Calculated properties

1. BaCuGa₃ in I4mm: PET-OMat-S (machine-learned potential) elastic tensor component C44 36.20 GPa, Poisson's ratio from the Hill-averaged bulk and shear moduli 0.268, polycrystalline longitudinal elastic wave velocity vl 3.741 km s⁻¹, vt (polycrystal) 2.107 km s⁻¹, θD^el 249.1 K
2. In₂BP₃ in I4̄m2: PET-OMAD-S (machine-learned potential) elastic tensor component C44 40.96 GPa, Poisson's ratio from the Hill-averaged bulk and shear moduli 0.309, estimated Vickers hardness (empirical correlation) 5.628 GPa, polycrystalline longitudinal elastic wave velocity vl 5.410 km s⁻¹, vt (polycrystal) 2.844 km s⁻¹, θD^el 348.7 K
3. Li₂GeMoN₄ in I4̄: MACE-MPA-0 (machine-learned potential) elastic tensor component C44 62.86 GPa, Poisson's ratio from the Hill-averaged bulk and shear moduli 0.268, polycrystalline longitudinal elastic wave velocity vl 5.718 km s⁻¹, vt (polycrystal) 3.219 km s⁻¹, θD^el 460.5 K
4. LaYCu₂O₂Te₂ in P4mm: DFT-r2SCAN elastic tensor component C44 -6.72 GPa
5. GaAl4N2P3 in I-4m2: DFT-PBEsol elastic tensor component C44 76.34 GPa, Poisson's ratio from the Hill-averaged bulk and shear moduli 0.281, estimated Vickers hardness (empirical correlation) 8.853 GPa, polycrystalline longitudinal elastic wave velocity vl 7.804 km s⁻¹, vt (polycrystal) 4.307 km s⁻¹, θD^el 570.8 K
6. SnSi7C8 in P-4m2: PET-OMAD-S+D3(BJ) (machine-learned potential) elastic tensor component C44 193.6 GPa, Poisson's ratio from the Hill-averaged bulk and shear moduli 0.197, estimated Vickers hardness (empirical correlation) 23.95 GPa, polycrystalline longitudinal elastic wave velocity vl 10.29 km s⁻¹, vt (polycrystal) 6.323 km s⁻¹, θD^el 941.0 K
7. Ti2Ta2Ru in I4/mmm: PET-OMat-S (machine-learned potential) elastic tensor component C44 53.65 GPa, Poisson's ratio from the Hill-averaged bulk and shear moduli 0.390, polycrystalline longitudinal elastic wave velocity vl 4.490 km s⁻¹, vt (polycrystal) 1.910 km s⁻¹, θD^el 252.5 K
8. ZrO2 in P42/nmc, at 20 GPa: PET-OMAD-S (machine-learned potential) elastic tensor component C44 82.94 GPa, Poisson's ratio from the Hill-averaged bulk and shear moduli 0.313, polycrystalline longitudinal elastic wave velocity vl 8.200 km s⁻¹, vt (polycrystal) 4.280 km s⁻¹, θD^el 658.5 K; vs measured: ZrO2 (phase not stated) at ambient pressure: longitudinal speed of sound 7020 m/s (ceramic, sample density 5.70 g/cm3), transverse speed of sound 3660 m/s (ceramic, sample density 5.70 g/cm3); ZrO2 (tetragonal, P42/nmc) at ambient pressure: Poisson's ratio 0.31 (TZP ceramic)
9. Hf₂CoPtGe₂ in P3m1: MACE-MPA-0 (machine-learned potential) elastic tensor component C44 78.97 GPa, Poisson's ratio from the Hill-averaged bulk and shear moduli 0.306, polycrystalline longitudinal elastic wave velocity vl 4.351 km s⁻¹, vt (polycrystal) 2.298 km s⁻¹, θD^el 298.2 K
10. MgHg₂ZnS₄ in I4̄2m: PET-OMAD-S (machine-learned potential) elastic tensor component C44 28.24 GPa, Poisson's ratio from the Hill-averaged bulk and shear moduli 0.359, polycrystalline longitudinal elastic wave velocity vl 3.951 km s⁻¹, vt (polycrystal) 1.853 km s⁻¹, θD^el 218.7 K
11. InGaAlN₃ in P6₃mc: PET-OMat-S (machine-learned potential) elastic tensor component C44 73.77 GPa, Poisson's ratio from the Hill-averaged bulk and shear moduli 0.263, estimated Vickers hardness (empirical correlation) 13.02 GPa, polycrystalline longitudinal elastic wave velocity vl 6.976 km s⁻¹, vt (polycrystal) 3.958 km s⁻¹, θD^el 560.8 K
12. Hg₄SSe₃ in P4̄m2: PET-OMAD-S (machine-learned potential) elastic tensor component C44 20.82 GPa, Poisson's ratio from the Hill-averaged bulk and shear moduli 0.379, polycrystalline longitudinal elastic wave velocity vl 2.963 km s⁻¹, vt (polycrystal) 1.308 km s⁻¹, θD^el 144.9 K